{"formula": "B3 AlP", "case": "+1.5% uniaxial deformation along [001]", "xc": "PBEsol", "lowest optical phonon frequency at Γ (imaginary shown as negative) [cm^-1]": 431.3, "direction-averaged optical dielectric constant": 8.349, "isotropically averaged refractive index n(λ → ∞)": 2.889, "ne − no": 0.019, "measured": "unstrained AlP (F-43m): electronic permittivity = 7.54; unstrained AlP (zincblende, F-43m): refractive index = 3 (298 K)"}
{"formula": "IrCu3", "sg": "Fm-3m", "xc": "LDA", "lowest optical phonon frequency at Γ (imaginary shown as negative) [cm^-1]": 155.1}